Computed values

| crystal | space group | method | remark | result |
|---|---|---|---|---|
| cesium lithium manganese telluride CsLiMnTe2 | No. 119 | HSEsol | not the ground state | elastic constant C33 30.51 GPa; elastic constant C44 12.28 GPa; largest spin moment on one atom 4.617 μB; Poisson's ratio (Hill average) 0.239; longitudinal speed of sound in a polycrystal 2.878 km/s; transverse speed of sound in a polycrystal 1.685 km/s |
| lead germanide PbGe3 | No. 160 | GGA-PBEsol | - | elastic constant C33 99.56 GPa; elastic constant C44 24.45 GPa; Poisson's ratio (Hill average) 0.275; longitudinal speed of sound in a polycrystal 3.665 km/s; transverse speed of sound in a polycrystal 2.043 km/s; elastic Debye temperature 225.5 K |
| europium boride EuB2 | No. 139 | r²SCAN | not the ground state | elastic constant C33 168.9 GPa; elastic constant C44 -497.4 GPa; largest spin moment on one atom 6.444 μB |
| Sc2AuGa3 | P3m1 | GGA-PBEsol | - | elastic constant C33 135.3 GPa; elastic constant C44 68.36 GPa; Drude plasma energy (mean over directions) 2.485 eV; Drude plasma energy (in the basal plane) 2.810 eV; Drude plasma energy (along c) 1.651 eV; resistivity times mean free path, ρλ (mean over directions) 34.90 10⁻¹⁶ Ω m² |
| CsPbGaCl6 | P312 | GGA-PBEsol | - | elastic constant C33 13.56 GPa; elastic constant C44 5.77 GPa; Poisson's ratio (Hill average) 0.369; longitudinal speed of sound in a polycrystal 2.436 km/s; transverse speed of sound in a polycrystal 1.109 km/s; elastic Debye temperature 114.5 K |
| Sr2LaAl9 intermetallic | No. 166 | GGA-PBEsol | - | elastic constant C33 123.2 GPa; elastic constant C44 39.00 GPa; Poisson's ratio (Hill average) 0.239; longitudinal speed of sound in a polycrystal 5.626 km/s; transverse speed of sound in a polycrystal 3.295 km/s; elastic Debye temperature 393.1 K |
| WPt2SSe5 | No. 156 | rVV10 | - | elastic constant C33 37.55 GPa; elastic constant C44 18.57 GPa; Poisson's ratio (Hill average) 0.261 |
| CoSiN2 | No. 194 | GGA-PBEsol | - | elastic constant C33 671.7 GPa; elastic constant C44 113.6 GPa; Poisson's ratio (Hill average) 0.325; longitudinal speed of sound in a polycrystal 8.460 km/s; transverse speed of sound in a polycrystal 4.311 km/s; elastic Debye temperature 682.2 K |
| MgRh5 intermetallic | No. 155 | HSE12s | - | elastic constant C33 398.7 GPa; elastic constant C44 51.88 GPa; Poisson's ratio (Hill average) 0.342; longitudinal speed of sound in a polycrystal 5.577 km/s; transverse speed of sound in a polycrystal 2.733 km/s; elastic Debye temperature 381.8 K |
| silver lithium rhodium hydride Ag2LiRhH6 | No. 164 | optB88-vdW | - | elastic constant C33 57.71 GPa; elastic constant C44 2.72 GPa; highest zone-centre vibration of the computed cell 1747 cm⁻¹; Poisson's ratio (Hill average) 0.408; longitudinal speed of sound in a polycrystal 3.207 km/s; transverse speed of sound in a polycrystal 1.265 km/s |
| Mo4C2SiGe | P-6m2 | GGA-PBEsol | - | elastic constant C33 352.0 GPa; elastic constant C44 116.9 GPa; Poisson's ratio (Hill average) 0.327; longitudinal speed of sound in a polycrystal 6.582 km/s; transverse speed of sound in a polycrystal 3.335 km/s; elastic Debye temperature 475.7 K |
| Ti4AlC2Se | P-6m2 | GGA-PBEsol | - | elastic constant C33 294.6 GPa; elastic constant C44 130.8 GPa; Poisson's ratio (Hill average) 0.183; longitudinal speed of sound in a polycrystal 8.042 km/s; transverse speed of sound in a polycrystal 5.007 km/s; elastic Debye temperature 692.2 K |